Computed values

Ba2CaH6 (space group Pnma) was studied in r2SCAN+rVV10, where its shear modulus equals 20 GPa and its modulus of elasticity equals 50 GPa.